DFT results

Formula, Space group, System, Functional, Remark, Result
bare monoclinic-phase HfO2 (-111) substrate, -, "surface Hf atom (bonded to 6 O, and to 2 F of the adsorbate; 1.3 Å below the adsorbate-free surface's top heavy atom) beside the adsorbed product of the step MoF6 → MoF5* + F*, adsorbate coverage of 0.76 per nm²", r2SCAN ΔSCF on r2SCAN+rVV10 geometries, "its lab check passed, but had no case like this; the product may have lower forms; less sure for a transition metal in a compound", core-level Hf 4f7/2 binding-energy shift (relative to the substrate's own line) 0.28 eV; initial-state part of the Hf 4f7/2 shift (relative to the substrate's own line) 0.15 eV; final-state (screening) part of the Hf 4f7/2 shift (relative to the substrate's own line) 0.13 eV
reaction Al(N(CH3)2)(hfac)* → Al(hfac)* + N(CH3)2* on Al-terminated θ-CuAl2(001), -, hfac: hexafluoroacetylacetonate, rev-vdW-DF2, "the barrier may be far too high, as the path may not begin at the reactant's lowest pose", Al-N distance in the transition state (breaking bond) 3.20 Å; magnitude of the transition state's imaginary frequency (rigid slab) 59 cm-1; net Bader charge on the adsorbate in the transition state -2.11 e; zero-point correction to the forward barrier -0.06 eV
elementary step Ru(C2H5)(CO)* + * → Ru(C2H5)* + CO* on Ru(10-11), -, -, harmonic transition-state theory on rev-vdW-DF2, this method missed its lab check on barriers, "log10 of the forward rate constant in s⁻¹ (200 °C) 12.1; log10 of the forward rate constant in s⁻¹ (300 °C) 12.3; log10 of the forward rate constant in s⁻¹ (400 °C) 12.5; log10 of the backward rate constant in s⁻¹ (300 °C, per site at unit coverages) 8.8"
ordered Hf0.5Zr0.5O2, Pc, "Ti atom occupying a Hf lattice site, polar orthorhombic phase, Hf and Zr in alternate (001) planes, charge -2, spin 1, about C1 symmetry", DD-PBE0 on HSE06 geometries, -, net spin on all the Hf atoms 0.03 electrons; net spin on all the O atoms 0.26 electrons; net spin on all the Ti atoms 1.61 electrons; net spin on all the Zr atoms 0.10 electrons
Si, -, "complex of substitutional C and substitutional Sb, charge 0, spin 1/2, about C3v symmetry, nucleus: Sb with 3 Si at 2.57 to 2.58 Å and 1 C at 2.58 Å, part of the defect, 2.58 Å from the atom with the most spin", r2SCAN on HSE06 geometries, -, quadrupole coupling eQVzz/h of ¹²¹Sb -106 MHz; net spin on the atom (in its Voronoi cell) 0.130 electrons
FSG dielectric (SiOF) with [F] = 7 at.% (Si36F8O68), -, "reaction Si-O + H2O → Si-OH + H-O of one molecule with one Si-O bond, at one 1.62 Å bond picked for a low transition state, with the attacked Si bonded to 1 F and 3 O, and the leaving O to 2 Si at an angle of 135° to the bond, with the molecule beside it, before it reacts", r2SCAN+rVV10, the glass is a bond-switching model, distance from the attacked Si to the leaving O 1.62 Å; distance from the attacked Si to the molecule's O 3.32 Å; distance from the molecule's O to the transferred H 0.97 Å; distance from the leaving O to the transferred H 3.12 Å
Si3N4, P63/m, "β-Si3N4 prototype, balanced biaxial tensile strain in (0001), Poisson relaxation allowed along the normal", r2SCAN, -, volume change (at 0.8% biaxial strain) 1.3 %; volume change (at 2% biaxial strain) 3.3 %; volume change (at 4% biaxial strain) 6.8 %; volume change (at 6% biaxial strain) 10.5 %; volume change (at 8% biaxial strain) 14.4 %; volume change (at 10% biaxial strain) 18.4 %
the reaction CH3CH2C* → CH3CHC* + H* on Si-terminated hexagonal MoSi2(10-11), -, -, rev-vdW-DF2, this method missed its lab check, activation barrier from the adsorbed reactant 0.34 eV
LaF3(0001) surface, -, "reaction La* + F* + Ga(NMe2)3(g) → La(NMe2)* + GaF(NMe2)2(g) at a top La atom (originally bonded to 9 F), periodic surface cell, 1.33 nm² in area", HSE06-D3(BJ)//r2SCAN+rVV10, not checked against measurements, reaction energy of the ligand's uptake 0.99 eV
SiHMe3 adsorbed on α-quartz SiO2(0001) with 9.7 geminal silanols per nm², -, "non-dissociative adsorption, θ = 0.70 nm⁻²", r2SCAN+rVV10, this method missed its lab check, adsorption energy (negative if bound) -0.40 eV
amorphous InGaZnO4 with 6.9 OH per nm², -, "Mo atom (in HMoO3; bonded to 3 O, and to O of the surface) of the adsorbed product of the step O-MoO2Cl* + H2O → O-MoO2(OH)* + HCl (earlier: MoO2Cl2 binds at O-H and loses Cl as HCl), coverage 0.86 per nm²", HSE06 ΔSCF on r2SCAN+rVV10 geometries, "its lab check passed, but had no case like this; one small patch, and a learned potential made the glass; the surface is metastable, as it has a lower form; its calibration, in a metal, may not carry over; the product may have lower forms; less sure, as electrons probably drifted into a level that the hole pulls down; functionals disagree widely; less sure for a transition metal in a compound", "core-level Mo 3d5/2 binding energy (from the vacuum level of the adsorbate-free surface, calibrated to one measured line) 238.25 eV"
aqueous cleavage of the P-O bond of [PH(O)2-OPH(O)2]²⁻ by water, -, "pure water, 3 explicit water molecules added, via the associative pathway", ωB97M-V/SMD//B3LYP-D4, this method missed its lab check; continuum solvation is poor at so high a charge, electronic energy of the reactant complex relative to the separated reactants -55.5 kJ/mol; electronic energy of the first transition state relative to the separated reactants (P-O forms and 2 H transfers) 82.6 kJ/mol; electronic energy of the intermediate relative to the separated reactants (adduct) 42.7 kJ/mol; electronic energy of the second transition state relative to the separated reactants (P-O breaks) 49.7 kJ/mol; electronic energy of the product complex relative to the separated reactants -82.2 kJ/mol
one Re atom on free-standing graphene with a divacancy whose 4 rim atoms are replaced by N, -, -, RPBE on r2SCAN+rVV10 geometries, the same calculation in r2SCAN+rVV10 missed its lab check; a second code binds it more weakly, "binding energy (at its deepest site, against the free atom, positive if bound) 5.70 eV; energy relative to the free atom (at the transition state for passing through) -5.49 eV"
S vacancy near the interface of amorphous HfO2 on single-layer MoS2, -, "1.5 Å into the monolayer MoS2 from interface 1, total charge 0, reaction: the S vacancy + H2 → 2 H on its cations", RPBE + transition-state theory with a kT/h prefactor, one path at one site in one model; not checked against measurements, log10 of the zero-point-corrected forward rate per second (at 125 °C) 7.9; log10 of the zero-point-corrected forward rate per second (at 400 °C) 10.2; log10 of the zero-point-corrected reverse rate per second (at 125 °C) 3.2; log10 of the zero-point-corrected reverse rate per second (at 400 °C) 7.4
dissociative ionization of gaseous Mo(CO)5(PF3) to Mo(CO)5⁺ + PF3 + 2e⁻ by electron impact, -, -, B2GP-PLYP-D3(BJ)//ωB97X-D3(BJ), not checked against measurements, thermochemical threshold energy at 0 K 10.19 eV
amorphous InGaZnO_x (In/Ga/Zn molar ratio 1/3/6), -, "Zn atom (bonded to 4 O; to 6 O without the defect; 3.92 Å from the defect) at an O vacancy (charge 0; the missing O was bonded to 1 Ga and 3 Zn; nearest metals Zn at 1.5 Å, Zn at 1.6 Å, Zn at 1.9 Å, Ga at 2.6 Å and Zn at 3.1 Å)", r2SCAN, not checked against measurements; a learned potential made the glass; includes a lasting rearrangement of the glass; with the core hole its sign may differ, initial-state Zn 1s binding-energy shift (relative to its element's mean in the defect-free film) 0.00 eV; initial-state Zn 1s binding-energy shift (relative to the same atom without the defect) 0.22 eV